First-principles data

When tetragonal Mo₇Ir [I4/mmm] is calculated with DFT (r2SCAN), the density is 11.59 g/cm3, the ⟨dNN⟩ is 2.706 angstrom, the a-axis lattice constant is 4.439 angstrom, the lattice constant c is 12.57 angstrom and the mean distance d_avg of the 8 nearest atoms from the Mo site is 2.716 angstrom.

We ran DFT (r2SCAN) on trigonal In₃GaSb₂As₆ [P3m1] and found that its density is 5.338 g/cm3, its ⟨dNN⟩ is 2.626 angstrom, its a-axis lattice constant is 4.576 angstrom, its lattice constant c is 19.00 angstrom and its mean distance d_avg of the 4 nearest atoms from the Sb site is 2.652 angstrom.